Simulation summary

When zincblende BeTe (4 GPa) is calculated with GW (G₀W₀@LDA), the theoretical band gap is 2.60 eV. Experimentally, BeTe (F-43m) at ambient pressure has a band gap of 2.8 eV.
We ran HSE06@PBE on anti-CdCl2-type Cs2O (4.5 GPa) and found that its theoretical band gap is 3.45 eV. When Cs2O (R-3m) at ambient pressure is measured, the band gap is 2.0 eV (approximate).